Computed values

C dangling bond (backed by three Si, a C adatom over a second-layer C) with added SH near the interface of SiO2 on the polar faces of 4H-SiC, 0.4 Å into the amorphous SiO2 from interface 1, the Si face, (0001), of 4H-SiC against SiO2; TASK (remark: one site in one model; a lower structure may be missing; the passivant also bonds to other atoms; the defect moves or rebonds away from this site; the same calculation in HSE06 missed its lab check); (+2/+1) charge transition level above the VBM of 4H-SiC: 0.36 eV